First-principles data

At the r2SCAN molecular dynamics level, the recoil ejection of HfCl from the surface of reconstructed clean monoclinic HfO2(001) in which each replaced O then gave way to 2 Cl, at 2.8 per nm² (kick along the outward normal to the group HfCl as a whole with ligands that it shared with its neighbours, which has 4 Hf-O, 1 Hf-Cl and 1 Cl-Hf bonds to the surface and whose Hf lies 3.39 Å below the highest atom, 1.06 nm² cell at 0 K, one trajectory after a recoil of 17.78 eV, the departing fragment being the kicked atoms with any ligands that hung on them, less any that have broken away) (remark: may be off, as the trajectory didn't conserve energy well) shows a rise of the departing fragment (at 141.91 fs) of 3.50 Å, a rise of the departing fragment (at 174.72 fs) of 4.02 Å, a rise of the departing fragment (at 204.72 fs) of 4.50 Å, a rise of the departing fragment (at 237.72 fs) of 5.04 Å, a rise of the departing fragment (at 267.72 fs) of 5.51 Å and a rise of the departing fragment (at 305.36 fs) of 6.01 Å.
At the r2SCAN molecular dynamics level, the recoil ejection of Cl from the surface of (110) face of silicon with every top atom singly terminated by hydrogen and a subsequent HCl loading of 3.2 nm⁻² (kick along the outward normal to the Cl atom, which has 1 Cl-Si bond to the surface and is outermost, 1.25 nm² cell at 0 K, one trajectory after a recoil of 5.304 eV, the departing fragment being the kicked atoms with any ligands that hung on them, less any that have broken away) shows a rise of the departing fragment (at 9.88 fs) of 0.52 Å, a rise of the departing fragment (at 21.43 fs) of 1.05 Å, a rise of the departing fragment (at 34.54 fs) of 1.54 Å, a rise of the departing fragment (at 52.14 fs) of 2.02 Å, a rise of the departing fragment (at 159.94 fs) of 2.50 Å and a rise of the departing fragment (at 222.37 fs) of 3.01 Å.
At the r2SCAN molecular dynamics level, the recoil ejection of AlF from the surface of α-Al2O3(0001) (initially bare) modified by replacing O with 2 F, 10.2 nm⁻² (kick along the outward normal to the group AlF as a whole with ligands that it shared with its neighbours, which has 1 Al-O, 3 Al-F and 1 F-Al bonds to the surface and whose Al lies 2.74 Å below the highest atom, 1.37 nm² cell at 0 K, one trajectory after a recoil of 19.17 eV, the departing fragment being the kicked atoms with any ligands that hung on them, less any that have broken away) shows a rise of the departing fragment (at 6.04 fs) of 0.53 Å, a rise of the departing fragment (at 12.22 fs) of 1.03 Å, a rise of the departing fragment (at 18.79 fs) of 1.51 Å, a rise of the departing fragment (at 26.94 fs) of 2.02 Å, a rise of the departing fragment (at 37.43 fs) of 2.54 Å and a rise of the departing fragment (at 51.76 fs) of 3.01 Å.
At the r2SCAN molecular dynamics level, the recoil ejection of MgF4 from the surface of bare MgO(100) modified by 2:1 F-for-O replacement (8.5/nm²) (kick along the outward normal to the group MgF4 as a whole with ligands that it shared with its neighbours, which has 1 Mg-O and 6 F-Mg bonds to the surface and whose Mg is outermost, 1.41 nm² cell at 0 K, one trajectory after a recoil of 11.25 eV, the departing fragment being the kicked atoms with any ligands that hung on them, less any that have broken away) shows a rise of the departing fragment (at 12.87 fs) of 0.57 Å, a rise of the departing fragment (at 25.16 fs) of 1.03 Å, a rise of the departing fragment (at 42.96 fs) of 1.55 Å, a rise of the departing fragment (at 65.77 fs) of 2.02 Å, a rise of the departing fragment (at 95.77 fs) of 2.50 Å and a rise of the departing fragment (at 146.77 fs) of 3.03 Å.
According to r2SCAN molecular dynamics, the recoil ejection of MoO4 from the surface of monolayer of MoS2, then modified (S replaced by 2 O: 11.5 per nm²) (kick along the outward normal to the group MoO4 as a whole with ligands that it shared with its neighbours, which has 2 Mo-O and 3 O-Mo bonds to the surface and whose Mo lies 1.85 Å below the highest atom, 1.40 nm² cell at 0 K, one trajectory after a recoil of 24.06 eV, the departing fragment being the kicked atoms with any ligands that hung on them, less any that have broken away) has a rise of the departing fragment (at 190.41 fs) of 6.51 Å and a rise of the departing fragment (at 215.84 fs) of 7.02 Å.
According to r2SCAN molecular dynamics, the recoil ejection of MoN from the surface of N/Mo(110) at a coverage of 1.2 atoms/nm² (kick along the outward normal to the group MoN as a whole with ligands that it shared with its neighbours, which has 10 Mo-Mo and 3 N-Mo bonds to the surface and whose Mo lies 1.10 Å below the highest atom, 0.84 nm² cell at 0 K, one trajectory after a recoil of 9.319 eV, the departing fragment being the kicked atoms with any ligands that hung on them, less any that have broken away) has a rise of the departing fragment (at 147.86 fs) of 3.52 Å, a rise of the departing fragment (at 201.01 fs) of 4.01 Å and a rise of the departing fragment (at 228.41 fs) of 4.75 Å.